Nb3Ga4 [Immm]
functional: HSE06 hybrid DFT
calculated electronic band gap: 0.0 eV

Mg2CdHg4Te7 [No. 160]
functional: HSE06 hybrid DFT
lattice parameter a: 4.628 Å
c-axis length: 78.98 Å
calculated density: 6.313 g/cm³
average nearest-neighbor distance: 2.823 Å

ordered Hf0.5Zr0.5Ag2 [No. 71]
functional: MACE-MPA-0 (machine-learned potential)
lowest zone-center optical phonon frequency (negative if imaginary): 29.96 cm-1

CoPt2Cu2Al [Fmm2]
functional: r2SCAN meta-GGA
remark: doubtful: it includes the strain energy of another functional's geometry
E_f: 0.0 eV atom⁻¹